We ran rev-vdW-DF2 on the reaction BH2N(CH3)2* → BHN(CH3)2* + H* on Mo(321) and found that its length of the breaking B-H bond in the transition state is 1.77 Å, its imaginary frequency of the transition state (magnitude, rigid slab) is 539 cm-1, its transition-state net Bader charge of the adsorbate is -0.89 e and its zero-point energy correction to the forward activation energy is -0.14 eV.